First-principles data

When the lanthanum zinc aluminum germanide LaZn2AlGe in P4/nmm is calculated with r2SCAN meta-GGA, the quadrupole coupling size (Al) is 7.62 MHz, the highest NQR line (Al) is 2.29 MHz, the field gradient Vzz (Ge) is 3.80 ×10²¹ V/m², the field gradient's asymmetry (Ge) is 0.00, the quadrupole coupling size (Ge) is 18.0 MHz and the highest NQR line (Ge) is 3.00 MHz.

We ran r2SCAN meta-GGA on the Ni-Fe-Al compound Ni2FeAl in I4/mmm and found that its formation energy is -0.35 eV/atom.